Simulation summary

HSE06-D3(BJ)//r²SCAN+rVV10 run on amorphous HfO2 film surface with an areal OH density of 6.7/nm², tetrakis(ethylmethylamido)hafnium adsorbed on a full inhibitor layer of ethanol (bound by EtOH + OH* → C2H5O* + H2O; 5.9 per nm²), 1.19 nm² cell (remark: not checked against measurements; crowded by its periodic images; one patch of a glass that a learned potential made) finished: energy change on adsorption of the intact molecule (negative if bound) = -1.02 eV
optB88-vdW//r²SCAN+rVV10 run on Ru(10-10) (clean surface), bis(ethylcyclopentadienyl)ruthenium adsorbed on a full inhibitor layer of aniline (bound by aniline → C6H6N* + ½ H2; 3.3 per nm²), less one molecule per cell,, 0.92 nm² cell (remark: not checked against measurements; crowded by its periodic images; its electronic state is in doubt; r2SCAN+rVV10's magnetism here may be an artefact) finished: energy change on adsorption of the intact molecule (negative if bound) = -1.42 eV
r²SCAN+rVV10 run on bare TiN(100) surface, Mo(CO)6 adsorbed on a full inhibitor layer of hexanethiol (bound by HexSH → C6H13S* + ½ H2; 5.6 per nm²), less one molecule per cell,, 1.78 nm² cell (remark: not checked against measurements) finished: energy change on adsorption of the intact molecule (negative if bound) = -0.55 eV
HSE06-D3(BJ)//r²SCAN+rVV10 run on amorphous SiO2 film surface with an areal OH density of 4.1/nm², Si(NCO)4 adsorbed on a full inhibitor layer of (dimethylamino)trimethylsilane (bound by SiMe3(NMe2) + H* → SiC3H9* + C2H7N; 2.8 per nm²), less one molecule per cell,, 1.45 nm² cell (remark: not checked against measurements; one patch of a glass that a learned potential made; the slab has a lower form) finished: energy change on adsorption of the intact molecule (negative if bound) = -0.92 eV
rev-vdW-DF2//r²SCAN+rVV10 run on W(110) (clean surface), tetrakis(dimethylamido)hafnium adsorbed on a full inhibitor layer of benzoic acid (bound by PhCOOH → C7H5O2* + ½ H2; 2.0 per nm²), less one molecule per cell,, 1.48 nm² cell (remark: not checked against measurements) finished: energy change on adsorption of the intact molecule (negative if bound) = -1.66 eV
optB88-vdW//r²SCAN+rVV10 run on wurtzite CoO(0001) with 5.7 bridging OH per nm² (a model of cobalt's native oxide), carrying the product of O-H* + Mo(NtBu)2(NMe2)2 → O-Mo(NtBu)2(NMe2)* + HNMe2, H2 adsorbed, 1.40 nm² cell (remark: not checked against measurements; the reference surface relaxed to a lower form; this method nearly closes the oxide's gap) finished: energy change on adsorption of the intact molecule (negative if bound) = -0.09 eV
r²SCAN+rVV10 run on bare Cu(100), bis(ethylcyclopentadienyl)ruthenium adsorbed on a full inhibitor layer of (dimethylamino)trimethylsilane (bound by SiMe3(NMe2) → SiC5H14N* + ½ H2; 2.0 per nm²), less one molecule per cell,, 1.01 nm² cell (remark: not checked against measurements; crowded by its periodic images) finished: energy change on adsorption of the intact molecule (negative if bound) = -1.13 eV
optB88-vdW//r²SCAN+rVV10 run on Pt(111) (clean surface), tricarbonyl(trimethylenemethane)ruthenium adsorbed on a full inhibitor layer of butylphosphonic acid (bound by BuPO3H2 → PC4H10O3* + ½ H2; 4.8 per nm²), 1.67 nm² cell (remark: not checked against measurements) finished: energy change on adsorption of the intact molecule (negative if bound) = -0.46 eV